r²SCAN+rVV10 on rescaled r²SCAN geometries predicts that I_{i} diffusion in hexagonal TaN (tantalum nitride) (P-62m) (at rest I takes a site of N and pushes that atom out) (remark: not checked against measurements; the small cell strains the interstitial, raising its energy; the small cell strains the saddle, raising its energy; a lower path may have been missed) has a migration barrier for diffusion along [001] (without zero-point energy) of 3.95 eV and a migration barrier for diffusion along [001] (with zero-point energy from r2SCAN) of 3.94 eV.
r²SCAN gives F_{i} diffusion in tetragonal RuO2 (ruthenium oxide) (P4_2/mnm) (remark: not checked against measurements; run without spin, though r2SCAN would give the crystal moments; an unconverged hop may be higher; a lower path may have been missed) a migration barrier for diffusion along [001] (without zero-point energy) of 0.15 eV and a migration barrier for diffusion along [001] (with zero-point energy) of 0.14 eV.
RPBE on rescaled r²SCAN geometries predicts that O_{i} diffusion in hexagonal Ta5N6 (tantalum nitride) (P6_3/mcm) (remark: not checked against measurements; the real crystal is probably full of vacancies, unlike this ideal one; a lower path may have been missed) has a migration barrier for diffusion along [001] (without zero-point energy) of 1.70 eV and a migration barrier for diffusion along [001] (with zero-point energy from r2SCAN) of 1.66 eV.